Crystal, Space group, System, Functional, Remark, Result
Au1 Fe1 Pd2, P4/mmm, "neutral O(i), 32-atom supercell", HISS, -, total magnetization of the cell 31.29 Bohr magnetons; maximum local spin moment 3.525 Bohr magnetons
LiInPb2O6, R3, "neutral Pb vacancy (site 2 of 2), 30-atom cell", DFT (PBEsol), -, total magnetization of the cell 4 Bohr magnetons; maximum local spin moment 0.736 Bohr magnetons
Bi1 Rh1 S2, R-3m, "Mn(Rh), 25% Mn doping", OFR2, doubtful, total magnetization of the cell 3.608 Bohr magnetons
Al2 As3 Ga1, P3m1, "Ge(As) (next to 1 Al and 3 Ga), 1 of 12 replaced", AM05, doubtful, total magnetization of the cell 0.002 Bohr magnetons; maximum local spin moment 0.000 Bohr magnetons
α-MoO3, -, "As(Mo), 25% As doping", r²SCAN+rVV10, -, total magnetization of the cell 1 Bohr magnetons; maximum local spin moment 0.645 Bohr magnetons
Al2 B1 Ga1 P4, P3m1, "neutral V(B), 32-atom supercell", hybrid DFT (HSE06), -, total magnetization of the cell 1 Bohr magnetons; maximum local spin moment 0.221 Bohr magnetons
Al3 As6 In4 Sb1, Cm, "Pb(In) (site 1 of 4), 1 of 12 replaced", optB88-vdW, doubtful, total magnetization of the cell 0.181 Bohr magnetons; maximum local spin moment 0.032 Bohr magnetons
Cs2MnSnTe4, P-1, "Bi substituting for Mn, 1 in 4", DFT (PBEsol), "doubtful: the moment doesn't fit the electron count, so bands are partly filled on this k-mesh", total magnetization of the cell 14.5 Bohr magnetons; maximum local spin moment 4.255 Bohr magnetons
RaBiO2I, Cmcm, "Te substituting for I, 1 in 8", r²SCAN+D4, -, total magnetization of the cell 1 Bohr magnetons; maximum local spin moment 0.715 Bohr magnetons
Ge2 Li4 N6 Sr3, C2/m, "C(N) (5-fold site), 1 of 18 replaced", vdW-DF, -, total magnetization of the cell 1 Bohr magnetons; maximum local spin moment 0.490 Bohr magnetons
gamma-GaSe, R3m, "Fe(Se) (site 2 of 2), 1 of 14 replaced", TM, "doubtful: the moment doesn't fit the electron count, so bands are partly filled on this k-mesh", total magnetization of the cell 2.331 Bohr magnetons; maximum local spin moment 2.598 Bohr magnetons
C2 Mg1, P42/mnm, "Ta(Mg), 1 of 16 replaced", DFT (LDA), -, total magnetization of the cell 0.996 Bohr magnetons; maximum local spin moment 0.466 Bohr magnetons